B3LYP-D4/C-PCM with no outer waters predicts that the aqueous [WO2(C2H4O2)(OH)(H2O)]⁻ ion (distorted octahedral, singlet, ligand bound by 2 alcohol O; ligand, in any protonation state: ethylene glycol) has a largest harmonic vibrational wave number ν̃ of 3841 cm⁻¹.

B3LYP-D4/C-PCM with no outer waters gives aqueous-phase [Pd(C2H6NO)(H2O)2]+ (square planar, singlet, ligand bound by 1 alcohol O and 1 amine N; ligand, in any protonation state: ethanolamine) a largest harmonic vibrational wave number ν̃ of 3801 cm⁻¹.